Within DFT-LDA, SiBiTe3 (P-31m) is found to have a hole mass (harmonic mean over directions) of 0.209 m_e, a shear modulus (Hill average) of 14.53 GPa, a Young's modulus (Hill average) of 36.97 GPa, an elastic constant C11 of 63.28 GPa, an elastic constant C12 of 21.74 GPa and an elastic constant C13 of 15.47 GPa. Within rVV10, a two-dimensional crystal of CoCl3 (C2/m) (2 layers) (remark: doubtful) is found to have a hole mass (harmonic mean over directions) of 2.784 m_e. Within HSE06 hybrid DFT, Nb2SbO7F (Cmmm) is found to have a hole mass (harmonic mean over directions) of 2.060 m_e. Rb4AuBr2Cl (P2/m) was studied in DFT-LDA (remark: doubtful), where its hole mass (harmonic mean over directions) equals 1.532 m_e. Within GGA-PBEsol, Mg4ZnCd3Te8 (C2) is found to have a hole mass (harmonic mean over directions) of 0.289 m_e and an energy of mixing from MgZnTe2 and MgCdTe2 in the I-42d structure of 2.622 meV/atom. Within GGA-PBEsol, Zn3Si2GeC3S3 (P31m) is found to have a hole mass (harmonic mean over directions) of 0.551 m_e, a shear modulus (Hill average) of 81.31 GPa, a Young's modulus (Hill average) of 201.9 GPa, a highest zone-centre vibration of the computed cell of 717.7 cm⁻¹, an energy of mixing from ZnGeCS and ZnSiCS in the P3m1 structure of -4.081 meV/atom and a Poisson's ratio (Hill average) of 0.242. Within GGA-PBEsol, PbSnMgSe3 (C2) (remark: doubtful: the gap is so narrow that the bands may be inverted) is found to have a hole mass (harmonic mean over directions) of 0.166 m_e. Cu2HfSSe2 (C2/m) was studied in GGA-PBEsol, where its hole mass (harmonic mean over directions) equals 0.404 m_e, its shear modulus (Hill average) equals 25.37 GPa, its Young's modulus (Hill average) equals 66.50 GPa, its Poisson's ratio (Hill average) equals 0.310 and its longitudinal speed of sound in a polycrystal equals 3.619 km/s.